Calculations on a neutral Rb-on-K antisite in Rb2KAg3Sb2 in R-3m (32-atom cell, from the pure elements) with DFT (r2SCAN) yield an E_f of -0.13 eV. Calculations on a neutral Au-on-Pd antisite defect (AuPd) in Ba₃Pd₄Au₄ in I4̄2m, tetragonal (33-atom cell, from the pure elements) with SevenNet-l3i5 (machine-learned potential) yield an E_f of -0.19 eV. With DFT (r2SCAN), we obtain for a neutral Sn-on-Nb antisite (next to 6 Sn and 8 V) in Nb3V4Sn2 in P-3m1 (36-atom cell, from the pure elements) (remark: doubtful: a missing or small moment may come from starting with too little spin, or none) an E_f of 0.28 eV. Calculations on a neutral Ir vacancy (next to 10 Ir and 2 Zn) in Ir7Zn in Fm-3m (32-atom cell, Zn-rich) with r²SCAN+SOC (remark: doubtful) yield an E_f of 1.64 eV. Calculations on a neutral Se vacancy (VSe) (site 1 of 5) in HfPt₄Se₁₀ in P3̄m1, trigonal (45-atom cell, from the pure elements) with r²SCAN+D3(BJ)-ATM yield an E_f of 2.13 eV. With hybrid DFT (HSE06), we obtain for a neutral Nb vacancy (VNb) in Ta₄Nb₂C₃ in P31m, trigonal (27-atom cell, from the pure elements) (remark: doubtful: it includes the strain energy of another functional's geometry) an E_f of 5.63 eV. With DFT (r2SCAN), we obtain for a neutral Se vacancy (VSe) (site 2 of 4) in MgZn₂Se₂Te in P3m1, trigonal (48-atom cell, from the pure elements) an E_f of 4.01 eV. Calculations on a neutral In-on-Ga antisite (site 2 of 3) in In3Ga3Se5Te in P3m1 (48-atom cell, from the pure elements) with r²SCAN+D4 (remark: doubtful: it includes the strain energy of another functional's geometry) yield an E_f of -0.02 eV. With hybrid DFT (HSE06), we obtain for a neutral Mo vacancy (Vac_Mo) (next to 5 Mo and 3 V) in VMo₆ in R3̄m, rhombohedral (28-atom cell, Mo-rich) (remark: doubtful: it includes the strain energy of another functional's geometry) an E_f of 4.31 eV. With PET-OMAD-S (machine-learned potential), we obtain for a neutral Ge-on-Au antisite defect (GeAu) (4-fold site) in Ba₂Au₃Ga₄Ge in P4̄m2, tetragonal (30-atom cell, from the pure elements) an E_f of 0.20 eV. With DFT (r2SCAN), we obtain for a neutral Ru vacancy in Sr2RuFeO6 in C2/m (40-atom cell, from the pure elements) (remark: doubtful) an E_f of 5.14 eV. With PET-MAD-S 1.6+D3(BJ) (machine-learned potential), we obtain for a neutral Te-on-S antisite in Mg2STe in I-42d (32-atom cell, from the pure elements) an E_f of 1.48 eV.